Calculated properties

compound	symmetry	system	functional	remark	result
MgCuP	P63mc	-	r2SCAN+D3(BJ)-ATM	-	mean atomic volume 14.6 Å³ per atom
Cu2PtMn	No. 139	Ga atom occupying a Cu lattice site, 6.25% Ga doping	r²SCAN	-	cell length a 3.750 Å; unit-cell edge length c 7.568 Å; average distance from the impurity site to the 12 nearest atoms 2.682 Å; relative variation of the volume per atom 0.493 %
CuPt3Ca2As4	No. 115	neutral vacancy on the As sublattice (site 3 of 3), 30 atoms per supercell	GGA-PBEsol	-	DOS within ~0.4 eV of EF 0.434 states/eV per atom
elpasolite CrNaRb2F6	-	(110) face, 11.9 Å thick layer	GGA-PBEsol	-	IP 4.33 eV
Ga2ZnBa8	No. 2	neutral interstitial Ga, pure-element reservoirs, 33-atom supercell	GGA-PBEsol	-	defect formation energy -0.36 eV
Ga2In2ScN5	No. 8	-	PET-MAD-S 1.6+D3(BJ) (machine-learned potential)	-	B0 157 GPa
La8Sb5Te	No. 82	Mo atom occupying a Sb lattice site (site 2 of 2), 1-in-10 replacement	GGA-PBEsol	-	DOS within ~0.4 eV of EF 0.848 states/eV per atom
AuPt9Rh2	No. 123	Zn atom occupying a Rh lattice site, 1-in-4 replacement	r²SCAN	-	DOS within ~0.4 eV of EF 1.302 states/eV per atom
CoRb2S2	No. 72	Sr atom occupying a Rb lattice site, 1-in-12 replacement	HSE	not the ground state	cell length a 6.941 Å; lattice constant b 13.10 Å; unit-cell edge length c 6.253 Å; average distance from the impurity site to the 10 nearest atoms 3.369 Å; relative variation of the volume per atom -2.532 %
Zn4PdHf	No. 123	neutral antisite Pd on the Zn sublattice (8-fold site), pure-element reservoirs, 24-atom supercell	r²SCAN	-	defect formation energy -0.37 eV
Cd2Mg4YLa	No. 123	-	vdW-DF2	-	elastic stiffness coefficient c33 62.47 GPa; elastic stiffness coefficient c44 30.49 GPa; polycrystalline Poisson's ratio ν (Hill average) 0.259; longitudinal wave speed cL in a polycrystal 3.912 km s⁻¹; transverse acoustic velocity vT in polycrystalline form 2.230 km s⁻¹; Debye temperature from elastic wave velocities 251.1 K
MnP-type tungsten monophosphide	-	Br atom occupying a P lattice site, 1-in-16 replacement	GGA-PBEsol	-	DOS within ~0.4 eV of EF 0.520 states/eV per atom
SnZrSSe3	No. 31	nanosheet, 2-layer slab	TASK	doubtful	EA 5.86 eV
Ga2La5	No. 72	(100) face, 7.9 Å thick layer	HSE	-	electron work function 3.46 eV
InZnY2	No. 123	(110) face, 12.7 Å thick layer	HSE	-	electron work function 3.74 eV
AlZnY2	No. 38	-	BEEF-vdW	-	DOS within ~0.4 eV of EF 1.039 states/eV per atom
Ba2SrGe6	Immm	(100) surface, 4.7 Å film	r²SCAN	-	IP 2.91 eV
AcCN2F	No. 11	Sb atom occupying a C lattice site, 1-in-6 replacement	HSE	-	substitution energy E_sub 5.24 eV
chalcopyrite copper gallium disulfide	-	Zr atom occupying a Cu lattice site, 1-in-8 replacement	WC	doubtful: the moment doesn't fit the electron count, so bands are partly filled on this k-mesh	M_tot per cell 1.669 Bohr magnetons; largest local spin magnetic moment μ_spin 0.631 Bohr magnetons
HfTi2SiO8	Imm2	(100) surface, 9.6 Å film	HSE	-	E_surf 0.86 J m-2
CdY2Se4	No. 141	Cl atom occupying a Se lattice site, 1-in-16 replacement	GGA-PBEsol	-	cell length a 8.228 Å; unit-cell edge length c 11.60 Å; average distance from the impurity site to the 4 nearest atoms 2.935 Å; relative variation of the volume per atom 0.244 %
MoWO6	No. 6	-	GGA-PBEsol	-	hole effective mass mh* harmonically averaged over directions 1.692 m_e
PdTa8	No. 139	-	AM05	-	DOS within ~0.4 eV of EF 0.873 states/eV per atom
SnLiBr3	No. 11	-	HISS	-	calculated band gap 3.55 eV